the gas-phase dissociative electron attachment e⁻ + tBuNH2 → NHtBu + H⁻, parent molecule: tert-butylamine | r2SCAN-D4//ωB97X-D3(BJ) (remark: not checked against measurements) | 0 K thermochemical threshold energy: 3.36 eV
gas-phase dissociative electron attachment e⁻ + BMe3(NH3) → BMe2(NH3) + CH3⁻ | ωB97M-V//ωB97X-D3(BJ) (remark: not checked against measurements) | 0 K thermochemical threshold energy: 4.15 eV
the gas-phase dissociative ionization e⁻ + Sn(OH)2 → Sn(OH) + OH⁺ + 2 e⁻ | PBE0-D3(BJ)//ωB97X-D3(BJ) (remark: not checked against measurements) | 0 K thermochemical threshold energy: 16.93 eV
gas-phase dissociative ionization e⁻ + SiH3(dmp) → SiH2(dmp) + H⁺ + 2 e⁻, dmp: 3-dimethylaminopropyl | ωB97M-V//ωB97X-D3(BJ) (remark: not checked against measurements) | 0 K thermochemical threshold energy: 17.33 eV
gas-phase ion-pair formation e⁻ + GeMe(vinyl) → Ge(vinyl)⁺ + CH3⁻ + e⁻ | PBE0-D3(BJ)//ωB97X-D3(BJ) (remark: not checked against measurements) | 0 K thermochemical threshold energy: 9.64 eV
the gas-phase dissociative electron attachment e⁻ + RhMe(CO) → Rh(CO) + CH3⁻ | B2GP-PLYP-D3(BJ)//ωB97X-D3(BJ) (remark: not checked against measurements) | 0 K thermochemical threshold energy: 2.39 eV
the gas-phase dissociative electron attachment e⁻ + ReOCl → ReO + Cl⁻ | B2GP-PLYP-D3(BJ)//ωB97X-D3(BJ) (remark: not checked against measurements; a ground state's spin is unsure; lacks the spin-orbit correction) | 0 K thermochemical threshold energy: 1.16 eV
gas-phase dissociative electron attachment e⁻ + Hguan → CH3CHNC(N(CH3)2)NHCH(CH3)2⁻ + CH3, parent molecule: N,N'-diisopropyl-N'',N''-dimethylguanidine | B2GP-PLYP-D3(BJ)//ωB97X-D3(BJ) (remark: not checked against measurements) | 0 K thermochemical threshold energy: 3.13 eV
gas-phase DEA reaction RuOF4 + e⁻ → RuF4 + O⁻ | PBE0-D3(BJ)//ωB97X-D3(BJ) (remark: not checked against measurements) | 0 K thermochemical threshold energy: 1.82 eV
electron-impact fragmentation of CrOCl4 gas into the cation CrCl4⁺ and the atomic anion O⁻ | r2SCAN-D4//ωB97X-D3(BJ) (remark: not checked against measurements) | 0 K thermochemical threshold energy: 10.86 eV
gas-phase dissociative electron attachment e⁻ + IrCp(CO)(CNMe) → IrCp(CO)⁻ + CNMe, CNMe: methyl isocyanide | ωB97M-V//ωB97X-D3(BJ) (remark: not checked against measurements) | 0 K thermochemical threshold energy: 1.32 eV
reaction RhBr(CO)2(g) + e⁻ → RhBr(CO)(g) + CO⁺(g) + 2e⁻ | PBE0-D3(BJ)//ωB97X-D3(BJ) (remark: not checked against measurements) | 0 K thermochemical threshold energy: 15.93 eV